1. Al0.5625Ga0.4375Sb/AlAs0.1875Sb0.8125 on GaSb(001): HSE06+SOC barrier height for electrons going from Al0.5625Ga0.4375Sb to AlAs0.1875Sb0.8125 -0.087 eV, barrier height for holes going from Al0.5625Ga0.4375Sb to AlAs0.1875Sb0.8125 0.295 eV, theoretical bandgap of Al0.5625Ga0.4375Sb 1.232 eV, theoretical bandgap of AlAs0.1875Sb0.8125 1.441 eV
2. CdSe/ZnTe on ZnTe(001): HSE06+SOC barrier height for electrons going from CdSe to ZnTe 1.375 eV, barrier height for holes going from CdSe to ZnTe -0.768 eV, theoretical bandgap of CdSe 1.381 eV, theoretical bandgap of ZnTe 1.989 eV; vs experimental value: the interface of ZnTe with CdSe: conduction band offset 1.35 eV (ZnTe's edge is the higher, film), valence band offset 0.64 eV (ZnTe's edge is the higher, film)
3. AlAs0.4375Sb0.5625/AlAs0.5625Sb0.4375 interface, strained to InAs0.1875P0.8125 (001): HSE06+SOC barrier height for electrons going from AlAs0.4375Sb0.5625 to AlAs0.5625Sb0.4375 -0.102 eV, barrier height for holes going from AlAs0.4375Sb0.5625 to AlAs0.5625Sb0.4375 0.092 eV, theoretical bandgap of AlAs0.4375Sb0.5625 1.516 eV, theoretical bandgap of AlAs0.5625Sb0.4375 1.506 eV
4. Sr0.5Ca0.5SnO3/potassium niobate interface, strained to GdScO3 (001): a dielectric-dependent hybrid+SOC (remark: this method failed a lab check: barrier for electrons) barrier height for electrons going from Sr0.5Ca0.5SnO3 to KNbO3 -1.177 eV
5. GaAs0.3125Sb0.6875/In0.875Al0.125As interface, strained to InP (110): HSE06+SOC barrier height for electrons going from GaAs0.3125Sb0.6875 to In0.875Al0.125As -0.559 eV, barrier height for holes going from GaAs0.3125Sb0.6875 to In0.875Al0.125As 0.491 eV, theoretical bandgap of GaAs0.3125Sb0.6875 0.693 eV, theoretical bandgap of In0.875Al0.125As 0.625 eV
6. β-Al0.75Ga1.25O3/β-Ga2O3 interface, strained to β-Ga2O3 (−201): a dielectric-dependent hybrid+SOC barrier height for electrons going from β-Al0.75Ga1.25O3 to β-Ga2O3 -0.594 eV, theoretical bandgap of β-Al0.75Ga1.25O3 5.731 eV, theoretical bandgap of β-Ga2O3 5.050 eV
7. Al0.5625Ga0.4375N/Al0.1875Ga0.8125N interface, strained to GaN (0001): HSE06+SOC barrier height for electrons going from Al0.5625Ga0.4375N to Al0.1875Ga0.8125N -0.440 eV, theoretical bandgap of Al0.5625Ga0.4375N 4.217 eV, theoretical bandgap of Al0.1875Ga0.8125N 3.572 eV
8. In0.5625Ga0.4375As0.5Sb0.5/AlAs0.0625Sb0.9375 interface, strained to GaSb (001): HSE06+SOC barrier height for electrons going from In0.5625Ga0.4375As0.5Sb0.5 to AlAs0.0625Sb0.9375 0.998 eV, barrier height for holes going from In0.5625Ga0.4375As0.5Sb0.5 to AlAs0.0625Sb0.9375 0.210 eV, theoretical bandgap of In0.5625Ga0.4375As0.5Sb0.5 0.293 eV, theoretical bandgap of AlAs0.0625Sb0.9375 1.502 eV